Fe$_{2}$GaO$_{2}$(BO$_{3}$) (space group No. 55) was studied in r2SCAN+U, where its shear elastic modulus equals 59.6 GPa, its E-modulus equals 161 GPa, its Poisson's ratio (μ) equals 0.35, its calculated density equals 5.10 g/cm3, its modulus of hydrostatic compression equals 175 GPa and its universal elastic anisotropy (A$_{U}$) equals 1.7.